a-InGaZnO₄ (cooling rate 3 K/ps), O atom (bonded to 2 In, 1 Ga and 1 Zn at 1.88 to 2.26 Å), defect-free, quenched sample 2
functional: LAK on r2SCAN geometries
remark: such values missed their lab check; a learned potential made the glass
C_Q (e²qQ/h) of ¹⁷O: -2.90 MHz